First-principles data

Calculations on the (11-20) surface of ferroelectric LiNbO3 [R3c] (7.8 Å film) with vdW-DF2 yield an E_vac − E_VBM of 7.50 eV.
With DFT-PBE, we obtain for N substituting for O (site 2 of 5) in GeSiO4 [C2] (12.5% N) an a of 7.105 Å, a b lattice parameter of 7.899 Å, a lattice parameter c of 7.143 Å, an average distance from the impurity site to the 2 nearest atoms of 1.714 Å and a volumetric strain based on volume per atom of 0.007 %.
With DFT-r2SCAN, we obtain for InScSiGeO₇ [P1, triclinic] (remark: doubtful: it includes the strain energy of another functional's geometry) a mixing energy relative to ScInSi₂O₇ and ScInGe₂O₇ in the C2 structure of 4.970 meV/atom.
Calculations on GeBi₂S₂Te₂ [R3m, rhombohedral] with rVV10 yield an a of 4.215 Å, a lattice parameter c of 40.43 Å, a ρ of 6.486 g/cm^3, an average nearest-neighbor distance of 2.894 Å and a mean interlayer spacing ⟨d⟩ of 13.48 Å.